DFT results

osmium disilicide (OsSi2) (Cmce, orthorhombic), manganese dopant on an osmium site (Mn_Os) (site 2 of 2), 1-in-8 replacement
functional: rVV10
total magnetization of the cell: 0.999 μ_B
highest spin magnetic moment among all atomic sites: 1.056 μ_B

chromium antimony triselenide (CrSbSe3) (Pnma, orthorhombic), zinc dopant on a chromium site (Zn_Cr), 1-in-8 replacement
functional: LDA
total magnetization of the cell: 20 μ_B
highest spin magnetic moment among all atomic sites: 3.309 μ_B

CrVO4-type aluminium phosphate, germanium dopant on a phosphorus site (Ge_P), 1-in-8 replacement
functional: optB88-vdW
total magnetization of the cell: 1 μ_B
highest spin magnetic moment among all atomic sites: 0.276 μ_B

Cl6IrK2Na (I4/m, tetragonal), neutral hydrogen in an interstitial position (H_i), 30-atom host supercell
functional: N12
total magnetization of the cell: 1 μ_B
highest spin magnetic moment among all atomic sites: 0.548 μ_B

HgMg2S8Zn5 (P3m1, trigonal), antimony dopant on a sulfur site (Sb_S) (site 3 of 8), 1-in-24 replacement
functional: rMS-RPBEl
remark: doubtful: the moment doesn't fit the electron count, so bands are partly filled on this k-mesh
total magnetization of the cell: 0.740 μ_B
highest spin magnetic moment among all atomic sites: 0.172 μ_B

Bi2LaO6Sc (R3, rhombohedral), phosphorus dopant on an oxygen site (P_O) (site 2 of 2), 1-in-24 replacement
functional: OFR2
total magnetization of the cell: 1 μ_B
highest spin magnetic moment among all atomic sites: 0.227 μ_B

S6TiZr2 (P-3m1, trigonal), phosphorus dopant on a sulfur site (P_S) (site 2 of 3), 1-in-24 replacement
functional: LDA
remark: doubtful
total magnetization of the cell: 0.000 μ_B
highest spin magnetic moment among all atomic sites: 0.000 μ_B

Fe6Ga2N (P4/mmm), Cr substituting for Fe (12-fold site), 1 in 24
functional: HSE06
remark: doubtful: the run may have ended in a false, metastable or unconverged electronic or spin state
total magnetization of the cell: 65.24 μ_B
highest spin magnetic moment among all atomic sites: 3.400 μ_B

monoclinic nickel tungstate, palladium dopant on a nickel site (Pd_Ni), Pd doping level: 25%
functional: r²SCAN+rVV10
remark: not the ground state
total magnetization of the cell: 4 μ_B
highest spin magnetic moment among all atomic sites: 1.673 μ_B

YBiO2F2 (P-4m2), neutral Bi vacancy, 24-atom cell
functional: r2SCAN
total magnetization of the cell: 1 μ_B
highest spin magnetic moment among all atomic sites: 0.091 μ_B

antifluorite Mg2Ge (Fm-3m), V substituting for Mg, 1 in 32
functional: DD-RSH-CAM
total magnetization of the cell: 3 μ_B
highest spin magnetic moment among all atomic sites: 2.495 μ_B

MgCd3Te4 (Pmm2), Mn substituting for Cd (site 1 of 2), 1 in 12
functional: PBEsol
total magnetization of the cell: 5 μ_B
highest spin magnetic moment among all atomic sites: 4.270 μ_B

AgFeO8S2 (C2/m, monoclinic), titanium dopant on an iron site (Ti_Fe), 1-in-4 replacement
functional: PBEsol
remark: not the ground state
total magnetization of the cell: 14 μ_B
highest spin magnetic moment among all atomic sites: 3.790 μ_B

Cd2Te3Zn (P1, triclinic), vanadium dopant on a zinc site (site 2 of 2), 1-in-4 replacement
functional: LDA
remark: doubtful: the moment doesn't fit the electron count, so bands are partly filled on this k-mesh
total magnetization of the cell: 2.889 μ_B
highest spin magnetic moment among all atomic sites: 3.063 μ_B

nickel(II) oxide (NiO) (R-3m, rhombohedral), manganese dopant on a nickel site (Mn_Ni), 1-in-14 replacement
functional: PBEsol+U
total magnetization of the cell: 3 μ_B
highest spin magnetic moment among all atomic sites: 4.407 μ_B

ordered Na0.75Li0.25I (Cmmm, orthorhombic), zinc dopant on a sodium site (Zn_Na) (site 2 of 2), 1-in-12 replacement
functional: r2SCAN
total magnetization of the cell: 1 μ_B
highest spin magnetic moment among all atomic sites: 0.522 μ_B

tetragonal zirconium dioxide, rhenium dopant on a zirconium site (Re_Zr), 1-in-16 replacement
functional: r2SCAN
total magnetization of the cell: 1 μ_B

K2NiPbN6O12 (Fm-3), Se substituting for N, 1 in 12
functional: r2SCAN
total magnetization of the cell: 3 μ_B
highest spin magnetic moment among all atomic sites: 1.519 μ_B

Ba2ZrCrO6 (I4/mmm), neutral Cr interstitial, 30-atom cell
functional: HSE06
total magnetization of the cell: 12 μ_B
highest spin magnetic moment among all atomic sites: 3.053 μ_B

ZnAl2O4 spinel (Fd-3m), Ti substituting for Zn, 1 in 8
functional: r²SCAN+D3(BJ)-ATM
total magnetization of the cell: 2 μ_B
highest spin magnetic moment among all atomic sites: 1.406 μ_B

BaO6RhSb (P312, trigonal), sulfur dopant on an oxygen site (S_O), S doping level: 16.7%
functional: r²SCAN+rVV10
total magnetization of the cell: 2 μ_B
highest spin magnetic moment among all atomic sites: 0.983 μ_B

ordered PbSe0.5Te0.5 (Pmmn, orthorhombic), neutral lead-on-tellurium antisite (Pb_Te), 32-atom host supercell
functional: MGGAC
remark: doubtful: the moment doesn't fit the electron count, so bands are partly filled on this k-mesh
total magnetization of the cell: 0.733 μ_B
highest spin magnetic moment among all atomic sites: 0.178 μ_B

simple hexagonal graphite (carbon), neutral hydrogen in an interstitial position (H_i), 72-atom host supercell
functional: LDA
total magnetization of the cell: 1 μ_B
highest spin magnetic moment among all atomic sites: 0.227 μ_B

Bi4Ge3O12 (I-43d), Si substituting for Bi, 1 in 8
functional: PBEsol
total magnetization of the cell: 1 μ_B
highest spin magnetic moment among all atomic sites: 0.163 μ_B